Calculated properties

Substitutional La on the Zr site in m-O$_{2}$Zr (charge +2, spin 3/2, about C1 symmetry, nucleus: Zr with 7 O at 2.03 to 2.33 Å, 9.43 Å from the atom with the most spin) was studied in hybrid DFT (HSE06) (remark: a lower, rearranged state exists; the isotropic part is numerically unsure by about 3 MHz; the isotropic part lacks core polarization), where its isotropic ⁹¹Zr HFCC equals -2.81 MHz.
a regular Al-O bond near the Al$_{2}$O$_{3}$/4H-SiC(0001) interface (1.3 Å into the amorphous Al2O3 from interface 1, the Si face, (0001), of 4H-SiC against Al2O3, total charge 0, reaction: Al-O + H2 → Al-H + H-O) was studied in HSE06 + transition-state theory with a kT/h prefactor (remark: one path at one site in one model; the bonds that change differ from those named; not checked against measurements), where its common logarithm of the forward rate coefficient in s⁻¹, with zero-point correction, at 125 °C equals -1.5, its common logarithm of the forward rate coefficient in s⁻¹, with zero-point correction, at 400 °C equals 4.6, its log10 of the reverse-reaction rate per second with zero-point vibrational energy correction, 125 °C equals 9.5 and its log10 of the reverse-reaction rate per second with zero-point vibrational energy correction, 400 °C equals 11.1.